Calculated properties

HSE06 gives the (11-20) surface plane of Cd4ZnS5 (cadmium zinc sulfide) (R3m) (film thickness 4.0 Å) a surface energy per unit area of 0.31 J/m².